{"compound": "cubic BAs", "space_group": "F-43m", "system": "As on B's site, net spin 1 μB at charge +1 and 0 μB at charge 0", "method": "HISS", "remark": "this method missed its lab check", "(+1/0) defect level above the top of the valence band [eV]": 1.61, "(+1/0) defect level below the bottom of the conduction band [eV]": 0.54}
{"compound": "AlN", "system": "Li_Al-Be_Al, charge-state-specific ground-state geometry", "method": "DD-r²SCAN", "remark": "the spin is unsure; not checked against measurements", "(0/-1) defect level above the top of the valence band [eV]": 1.45, "pressure derivative of the (0/-1) level position above the valence-band maximum [meV/GPa]": -3, "d(E_C − E_T)/dp, 0/-1 level [meV/GPa]": 47}
{"compound": "interstitial Co in OH-containing a-SiO2 at one OH group per six Si", "system": "lowest-energy site per supercell, averaged over supercells", "method": "DFT (r2SCAN)", "remark": "not checked against measurements; the glass is a bond-switching model; charge or spin leaves the guest in some cells; inside a band", "(+3/+2) defect level above the top of the valence band [eV]": -1.39}
{"compound": "tetragonal SrTiO3", "space_group": "I4/mcm", "system": "Cd on Ti's site, net spin 1 μB at charge -1 and 0 μB at charge -2", "method": "hybrid DFT (HSE06)", "remark": "one charge is never the lowest (negative U); depends on the cell's size; the host itself traps this carrier about as well; may include a distortion of the host itself", "(-1/-2) defect level above the top of the valence band [eV]": 0.46, "(-1/-2) defect level below the bottom of the conduction band [eV]": 2.89}
{"compound": "GaN", "system": "S_N-Mn_Ga, charge-state-specific ground-state geometry", "method": "DFT (r2SCAN)", "remark": "the pair may not be bound; not checked against measurements", "(+2/+1) defect level above the top of the valence band [eV]": 0.26, "pressure derivative of the (+2/+1) level position above the valence-band maximum [meV/GPa]": 7, "d(E_C − E_T)/dp, +2/+1 level [meV/GPa]": 29}
{"compound": "ferroelectric orthorhombic HfO2", "system": "H_i-Ti_Hf, charge-state-specific ground-state geometry", "method": "DD-r²SCAN", "remark": "not checked against measurements", "(+1/0) defect level above the top of the valence band [eV]": 3.69, "pressure derivative of the (+1/0) level position above the valence-band maximum [meV/GPa]": 19, "d(E_C − E_T)/dp, +1/0 level [meV/GPa]": -8}
{"compound": "Al3YN4", "space_group": "Cm", "system": "Ag_Al, chemically ordered alloy, 2a site, 4 N neighbors, mean bond length 1.96 Å", "method": "hybrid DFT (HSE06)", "remark": "less sure for a partly filled d or f shell; the carriers may be the host's own; a charge may not be stable; the host's gap may be too narrow", "(+4/+3) defect level above the top of the valence band [eV]": 0.47, "(+4/+3) defect level below the bottom of the conduction band [eV]": 3.26}
{"compound": "sphalerite (ZnS)", "system": "P_Zn", "measured": "ZnS (phase not stated): defect level above the valence band 550 meV (for P, acceptor)", "method": "r²SCAN with HSE06 band edges", "remark": "the host's gap may be too narrow", "(+1/0) defect level above the top of the valence band [eV]": 1.81, "(+1/0) defect level below the bottom of the conduction band [eV]": 1.56, "(0/-1) defect level above the top of the valence band [eV]": 2.61, "(0/-1) defect level below the bottom of the conduction band [eV]": 0.77}
{"compound": "ordered Hf0.5Zr0.5O2", "space_group": "Pc", "system": "Ta_Hf-La_Hf, ordered alloy, lowest-energy configuration for each charge state", "method": "hybrid DFT (HSE06)", "remark": "not checked against measurements", "(0/-1) defect level above the top of the valence band [eV]": 4.85, "pressure derivative of the (0/-1) level position above the valence-band maximum [meV/GPa]": 14, "d(E_C − E_T)/dp, 0/-1 level [meV/GPa]": -3}
{"compound": "an extra Ag atom in amorphous Al2O3", "system": "mean over cells' lowest sites", "method": "HSE06 on r²SCAN geometries", "remark": "not checked against measurements; a learned potential made the glass", "(+2/+1) defect level above the top of the valence band [eV]": 0.78, "(+1/-1) defect level above the top of the valence band [eV]": 4.09}
{"compound": "(CH)_S defect in isolated 1L 1T-PtS2", "method": "dielectric-dependent range-separated hybrid r²SCAN", "remark": "such values missed their lab check", "(+1/0) defect level above the top of the valence band [eV]": 0.42, "(+1/0) defect level below the bottom of the conduction band [eV]": 2.74, "charge-state transition energy E(+1/0) on the absolute vacuum scale [eV]": -6.84, "(0/-1) defect level above the top of the valence band [eV]": 1.39, "(0/-1) defect level below the bottom of the conduction band [eV]": 1.77, "charge-state transition energy E(0/-1) on the absolute vacuum scale [eV]": -5.87}
{"compound": "bixbyite In2O3", "space_group": "Ia-3", "system": "C on O's site next to interstitial H, net spin 1 μB at charge 0 and 0 μB at charge -1", "method": "hybrid DFT (HSE06)", "remark": "one charge is never the lowest (negative U)", "(0/-1) defect level above the top of the valence band [eV]": 2.22, "(0/-1) defect level below the bottom of the conduction band [eV]": 0.38}
{"compound": "CaF2", "space_group": "Fm-3m", "system": "O on F's site, net spin 1 μB at charge +2 and 0 μB at charge +1", "method": "DD-r²SCAN", "(+2/+1) defect level above the top of the valence band [eV]": 3.03, "(+2/+1) defect level below the bottom of the conduction band [eV]": 9.73}
{"compound": "wurtzite BeO", "system": "Fe_Be", "method": "DD-RSH-CAM", "remark": "less sure for a partly filled d or f shell; the host's gap may be too wide; this method missed its lab check", "(-2/-4) defect level above the top of the valence band [eV]": 11.14, "(-2/-4) defect level below the bottom of the conduction band [eV]": 0.52}
{"compound": "cubic Y2O3", "space_group": "Ia-3", "system": "Cu_Y, Y sublattice position coordinated by 6 O atoms, mean separation 2.28 Å, total spin magnetization 1 μB (charge state +1), 2 μB (charge state 0), metastable state of the +1 defect", "method": "DD-r²SCAN", "remark": "may be a broken-symmetry spin state; the host itself traps this carrier about as well", "(+1/0) defect level above the top of the valence band [eV]": 1.19, "(+1/0) defect level below the bottom of the conduction band [eV]": 5.63}
{"compound": "alpha-quartz SiO2", "system": "Zr_Si-Ga_Si, net spin moment: 1 μB for charge 0, 0 μB for charge -1", "method": "DFT (r2SCAN)", "remark": "the pair isn't bound at some charges; this method missed its lab check", "(0/-1) defect level above the top of the valence band [eV]": 0.96, "(0/-1) defect level below the bottom of the conduction band [eV]": 5.65}